| Formula | Space group | System | Theory | Remark | Solute-vacancy binding energy (positive if they attract) [eV] |
|---|---|---|---|---|---|
| Ti2AlC | #194 | vacancy-mediated migration of Pt, substitutional on the Al site, paired with V_Al | optB86b-vdW on r2SCAN geometries | not checked against measurements | 0.21 |